{"compound": "GaIn₃N₄", "space_group": "P-43m, cubic", "method": "hybrid DFT (HSE06)", "calculated E_g (direct) [eV]": 0.805}
{"compound": "SrZnOsO₄", "space_group": "I4mm, tetragonal", "method": "DFT (PBEsol)", "length of lattice vector a [Å]": 3.779, "unit cell dimension c [Å]": 12.55, "ρ [g/cc]": 7.546, "avg. NN distance r_NN [Å]": 1.981}
{"compound": "Ge₄S₇Se", "space_group": "R3m, rhombohedral", "method": "DFT (PBE)", "length of lattice vector a [Å]": 7.081, "unit cell dimension c [Å]": 17.11, "ρ [g/cc]": 3.981, "avg. NN distance r_NN [Å]": 2.447}
{"compound": "3C-BaCrO₃", "method": "DFT (r2SCAN)", "remark": "not the ground state", "ρ [g/cc]": 6.539, "avg. NN distance r_NN [Å]": 2.123, "length of lattice vector a [Å]": 3.921, "Cr-site bond length averaged over the 6 nearest neighbours [Å]": 1.960}
{"compound": "CoNiCu", "space_group": "P3m1, trigonal", "system": "[1-100] axis strained uniaxially by -1%", "method": "DFT (PBE)", "magnetization M [Bohr magnetons per atom]": 0.72}
{"compound": "wurtzite cadmium selenide", "space_group": "P6₃mc, hexagonal", "method": "PET-OMAD-S+D3(BJ) (machine-learned potential)", "incompressibility [GPa]": 56, "experiment": "bulk modulus = 55 GPa"}
{"compound": "ReMoS₄", "system": "isolated sheet", "method": "DFT (PBEsol)", "calculated band-gap energy [eV]": 0.00}
{"compound": "double perovskite Cs₂CuBiCl₆", "space_group": "Fm-3m, cubic", "method": "PBE+D3", "wavenumber of the lowest-lying optical phonon at the Brillouin zone centre (negative if imaginary) [1/cm]": 56.29}
{"compound": "TaNbO₅", "space_group": "Pm, monoclinic", "method": "DFT (PBE)", "volume [Å³/atom]": 14.1}
{"compound": "lanthanum tantalate (LaTaO₄)", "space_group": "P2/c, monoclinic", "system": "[001] axis strained uniaxially by -1%", "method": "r²SCAN+rVV10", "average electron effective mass [m_0]": 1.54}
{"compound": "VSn₂NbSe₈", "space_group": "P2/m, monoclinic", "method": "PBE+D3(BJ)", "volume [Å³/atom]": 23.0}
{"compound": "Mg₂Zn₂S₃Se", "space_group": "P3m1, trigonal", "system": "-0.8% equibiaxial strain in (0001)", "method": "SevenNet-l3i5+D3(BJ) (machine-learned potential)", "volume [Å³/atom]": 21.5}